Simulation summary

r2SCAN meta-GGA gives Ag23 F8 K1 S8(0 1 0) (P1, #1) an E_surf of 0.34 J m-2.
r2SCAN meta-GGA predicts that Ga1 O1 Ti3 (Cmcm, #63) has a bulk modulus B0 of 166 GPa.